{"compound": "monoclinic Na2BaMnCl8", "space_group": "P2/m", "method": "HSE06 hybrid DFT", "computed minimum direct band gap [eV]": 1.64}